Computed values

strontium scandium indium oxide Sr2ScIn3O8 (Cm, no. 8) by r²SCANh (remark: doubtful: it includes the strain energy of another functional's geometry) -> energy of mixing from SrSc2O4 and SrIn2O4 in the Cmcm structure 7.932 meV/atom